formula  case  functional  remark  result
dimerized Si(100) (2×1) with a monolayer of F, one on each dimer atom  N atom (bonded to H and 2 C, and to Si of the surface) of intact adsorbed HNMe2, adsorption density 0.85 nm⁻²  r²SCAN ΔSCF on r²SCAN+rVV10 geometries  not checked against measurements  core-level N 1s binding-energy shift (relative to N bonded to H and 2 C in gaseous HNMe2) 1.54 eV; initial-state part of the N 1s shift (relative to N bonded to H and 2 C in gaseous HNMe2) 4.05 eV; final-state (screening) part of the N 1s shift (relative to N bonded to H and 2 C in gaseous HNMe2) -2.51 eV
a-HfO2 (6.7 OH/nm²)  reaction O-H* + HfCp(NMe2)3 → O-Hf(C5H5)(NMe2)2* + HNMe2 (HfCp(NMe2)3 = (cyclopentadienyl)tris(dimethylamido)hafnium) at a full inhibitor layer of ethanethiol (bound by EtSH + OH* → C2H5S* + H2O; 3.3 per nm²), A = 1.19 nm² per cell  r²SCAN+rVV10  not checked against measurements; a surface atom is drawn up, over an unknown barrier; one patch of a glass that a learned potential made  reaction energy (from the separated reactants to the adsorbed products) -1.18 eV; reaction energy (from the separated reactants to the separated products) -0.96 eV